Mg7In (space group Fm-3m, cubic)
functional: r²SCAN+D3(BJ)-ATM
remark: doubtful
density of states N(E) averaged over approximately E_F ± 0.4 eV: 0.369 states/eV per atom

ZrAu2Al2 (space group P4/nmm), (100) surface, 8.1 Å film
functional: DFT-LDA
density of states N(E) averaged over approximately E_F ± 0.2 eV: 0.653 states/eV per atom

Ho2PdZn (space group P4/mmm, tetragonal), (110) slab, thickness t = 5.0 Å
functional: DFT (PBEsol)
net magnetization: 1.77 μB per atom

TiVO4 (space group C2221, orthorhombic), (110) slab, thickness t = 13.8 Å
functional: HSE06 hybrid DFT
computed band gap: 1.40 eV

Ti4CuGaN2 (space group P-6m2, hexagonal)
functional: r2SCAN meta-GGA
density of states N(E) averaged over approximately E_F ± 0.4 eV: 0.515 states/eV per atom

Ag6InSb (space group Pmm2, orthorhombic), neutral Ag vacancy defect (site 2 of 4), 32 atoms/cell
functional: BLYP
density of states N(E) averaged over approximately E_F ± 0.4 eV: 0.291 states/eV per atom

Pd4AgAu2 (space group C2/c, monoclinic)
functional: PET-OMAD-S (machine-learned potential)
G_H: 45.01 GPa
Young's modulus (Voigt–Reuss–Hill average): 124.0 GPa
highest phonon frequency at q = 0 for the cell used in the calculation: 204.2 cm-1
mixing energy relative to Pd4Au3 and Pd4Ag3 in the Immm structure: -4.343 meV/atom
Poisson's ratio ν_H in the Hill approximation: 0.378
longitudinal wave velocity of the polycrystalline aggregate: 4.017 km/s

low-temperature orthorhombic NaCN (space group Pmmn), (001) surface, 19.4 Å film
functional: HSE06 hybrid DFT
E_vac − E_VBM: 8.15 eV